{"compound": "Be2SiON2", "space_group": "Cmc21", "method": "r2SCAN", "crystal density [g/cm^3]": 3.17, "energy above the convex hull of competing phases [meV per atom]": 28, "cohesive energy [eV atom⁻¹]": 6.01}
{"compound": "Li5CoO4", "space_group": "Aea2", "method": "r2SCAN+U", "crystal density [g/cm^3]": 2.77, "energy above the convex hull of competing phases [meV per atom]": 43}
{"compound": "Hf6CrMn3Ga2N2", "space_group": "Ima2", "method": "r2SCAN", "crystal density [g/cm^3]": 11.07, "energy above the convex hull of competing phases [meV per atom]": 26, "cohesive energy [eV atom⁻¹]": 5.54, "density of states at the Fermi energy [per eV per atom]": 0.46}
{"compound": "SrCaZnGeS5", "space_group": "Pbca", "method": "r2SCAN", "crystal density [g/cm^3]": 3.48, "cohesive energy [eV atom⁻¹]": 4.11}